Calculated properties

amorphous In-Ga-O with In:Ga = 2:1, Ga atom (neighbours O at 1.87, 1.91, 1.92, 1.92 and 2.17 Å; nearest metal Ga at 2.94 Å; 3.84 Å from the defect) at interstitial H (charge +1; as a hydroxyl; nearest metals In at 2.3 Å, In at 2.6 Å, In at 2.7 Å, In at 2.7 Å and Ga at 3.0 Å)
functional: r²SCAN
remark: such values missed their lab check; a learned potential made the glass
NQCC C_Q for Ga-71: 21.7 MHz
EFG asymmetry parameter η: 0.45

GaP:Cd (F-43m, N_Cd = 3.9×10²⁰ cm⁻³, 1.56% of Ga sites), periodic array of neutral dopants, at the undoped r2SCAN lattice, no spin-orbit coupling
functional: LAK on r2SCAN geometries
remark: the same calculation in HSE06 missed its lab check
calculated band gap change of the undoped host at the same hole concentration in a jellium background: 0.011 eV
optical effective mass of the undoped host with the same number of holes in a jellium background: 0.474 m_e
unscreened free-carrier plasma energy of the dopant-free host under p-type jellium doping to the same carrier concentration: 1.06 eV

GaF₃(011̄2) slab at its fivefold-coordinated site, ligand transfer F* + SiHCl(CH3)2 → H* + SiFCl(CH3)2, which hands H to a top Ga atom (originally bonded to 5 F), 2.01 nm² cell
functional: RPBE//r2SCAN+rVV10
remark: r2SCAN+rVV10 missed its lab check on barriers; a lower path may exist
energy barrier from the adsorbed state: 1.42 eV
ΔE_TS (relative to the separated reactants): 1.30 eV
reverse reaction barrier with the products still adsorbed: 0.80 eV

an extra Ni atom in amorphous TiO2, charge +3, Fermi level at mid-gap, mean over cells' lowest sites
functional: r2SCAN+rVV10 on r2SCAN geometries
remark: not checked against measurements; a learned potential made the glass
solution energy referenced to bulk Ni: -1.08 eV
solution energy relative to an isolated Ni atom: -5.93 eV

the aqueous oxidation of the Si-Si bond of SiF3-SiF3 (a cluster model of silicon) by peracetic acid, 3 further explicit waters, etchant at 1 mol/L, an alternative to the lowest path found, multistep oxidation
functional: PBE0-D3(BJ)/SMD//B3LYP-D4
remark: this method missed its lab check
Gibbs energy of activation at 25 °C taken as the largest increase from the reactants or any preceding minimum: 29.6 kJ/mol

ZnO, Ag–vacancy complex (AgZn–VO), charge 0, spin 1/2, about Cs symmetry, nucleus: Zn with 3 O at 1.94 to 1.95 Å, 2.77 Å from the atom with the most spin, mean of 2 alike
functional: r2SCAN on HSE06 geometries
remark: this charge is never the stable one
quadrupole coupling constant of ⁶⁷Zn: 33.4 MHz
local spin population from Voronoi analysis: 0.123 electrons

Sb_6 supported on the 0.5 ML (2×1) phase of O chemisorbed in the threefold hollows of W(110), lowest form found, unreacted with the surface
functional: RPBE
remark: the same calculation in r2SCAN+rVV10 missed its lab check; the flat form isn't level
binding energy per atom relative to isolated adatoms (positive = bound): -0.26 eV
energy to remove one atom from the cluster as an isolated adatom: -0.16 eV
average binding energy per atom of the supported cluster, free-atom reference (positive = bound): 2.40 eV
fragmentation energy, N → 3 + 3 atoms, both fragments adsorbed: -1.29 eV

inward diffusion of F at the Ru(10-10) surface, 1.4 F atoms/nm², from its most stable site up to 2.15 Å deep to that 2.15 to 4.3 Å deep
functional: RPBE + harmonic transition-state theory on rescaled rev-vdW-DF2 geometries and vibrations
remark: not checked against measurements; a host atom moved far off its site
log₁₀[k(200 °C)/s⁻¹]: -12.3
log₁₀[k(300 °C)/s⁻¹]: -8.0
log₁₀[k(400 °C)/s⁻¹]: -5.0

gaseous BF3(NHMe2), name: (dimethylamine)trifluoroboron
functional: G0W0@ωB97X-D3(BJ)//ωB97X-D3(BJ)
remark: not checked against measurements
vertical ionization energy from occupied level 15 (counted from the HOMO, degenerate levels as one): 22.9 eV
vertical ionization energy from occupied level 16 (counted from the HOMO, degenerate levels as one): 24.5 eV
vertical ionization energy from occupied level 17 (counted from the HOMO, degenerate levels as one): 30.6 eV
vertical ionization energy from occupied level 18 (counted from the HOMO, degenerate levels as one): 36.0 eV
vertical ionization energy from occupied level 19 (counted from the HOMO, degenerate levels as one): 37.2 eV

cubic Y₂O₃ (Ia3̄), Y-site Zn (ZnY), charge 0, spin 1/2, on the Y site with 6 O at a mean 2.28 Å, about C1 symmetry, nucleus: O with 1 Zn at 2.21 Å and 3 Y at 2.26 to 2.35 Å, 3.08 Å from the atom with the most spin, mean of 2 alike
functional: HSE
remark: a lower, rearranged state exists
p-orbital spin population in the atom's PAW sphere: 0.026 electrons

4H-SiC, Al–B complex (AlSi–BC), 4H polytype, charge -1, spin 1/2, on the hexagonal site of Si and the quasi-cubic site of C, about Cs symmetry, nucleus: C with 3 Si at 1.85 to 1.86 Å and 1 Al at 1.96 Å, 3.27 Å from the atom with the most spin, mean of 2 alike
functional: PBEsol on HSE06 geometries
carbon-13 contact hyperfine coupling: 7.91 MHz
dipolar ¹³C hyperfine coupling constant T (A∥ = a_iso + 2T): 5.00 MHz
local spin population from Voronoi analysis: 0.046 electrons

gaseous TiCl(OMe)3, name: chlorotrimethoxotitanium
functional: G0W0@ωB97X-D3(BJ)//ωB97X-D3(BJ)
remark: not checked against measurements
vertical ionization energy from occupied level 7 (counted from the HOMO, degenerate levels as one): 15.8 eV
vertical ionization energy from occupied level 8 (counted from the HOMO, degenerate levels as one): 15.8 eV
vertical ionization energy from occupied level 9 (counted from the HOMO, degenerate levels as one): 16.0 eV
vertical ionization energy from occupied level 10 (counted from the HOMO, degenerate levels as one): 22.2 eV
vertical ionization energy from occupied level 11 (counted from the HOMO, degenerate levels as one): 23.3 eV
vertical ionization energy from occupied level 12 (counted from the HOMO, degenerate levels as one): 30.5 eV